Σ5(210) grain boundary in Cu with its roomy atom taken out and S for its tight atom, in a 4-fold cell by PET-MAD (a learned potential) -> segregation energy per defect 0.0223 eV, excess volume 0.741 Å
(10-14) grain boundary in Ru, second form, with C in hole 2 and its tight atom taken out by PET-MAD (a learned potential) -> segregation energy per defect -1.22 eV, boundary energy 1.48 J/m², excess volume 0.514 Å
Σ19(116) Cu grain boundary with C at interstitial sites 1 and 3 and at the loose substitutional site by PET-MAD (a learned potential) -> segregation energy per defect -0.77 eV, boundary energy -0.155 J/m², excess volume 0.749 Å
Ru (10-13) grain boundary with substitutional S at the tight site by r2SCAN meta-GGA -> segregation energy per defect -0.949 eV, boundary energy 0.111 J/m², excess volume 0.640 Å, specific resistance 0.5461 fΩ m²
a Σ17(410) grain boundary in Mo, second form, with C in hole 1 and C in hole 2 by PET-MAD (a learned potential) -> segregation energy per defect -1.87 eV, boundary energy 0.609 J/m², excess volume 0.404 Å
O-doped Mo Σ5(210) GB (tight-site substitution) by PET-MAD (a learned potential) -> segregation energy per defect -2.90 eV, boundary energy -0.145 J/m², excess volume 0.525 Å